V3MoP4 (P-6m2) | r2SCAN | magnetic moment: 0.00 μB per atom
RbZn2Bi2 (I4/mmm) | r2SCAN+rVV10, for the best-conducting or the mean polarisation | lowest plasmon energy for the most conductive or the average polarisation: 1.65 eV
Ti2B (Cmcm) | r2SCAN | magnetic moment: 0.00 μB per atom
Mg2GeO4 (Imma) | r2SCAN | formation energy per atom: -2.52 eV per atom
KNaBi2S4 (C2/m) | r2SCAN | formation energy per atom: -0.90 eV per atom
PdAsP (Cc) | r2SCAN | high-frequency dielectric constant ε∞: 19.83
Zr3Si2 (P4/mbm), wavelength: 633, thickness: 10 | PBEsol, for the best-conducting or the mean polarisation | lowest plasmon energy for the most conductive or the average polarisation: 17.37 eV
K2SnBi (P4/mmm) | r2SCAN+rVV10 | formation energy per atom: -0.27 eV per atom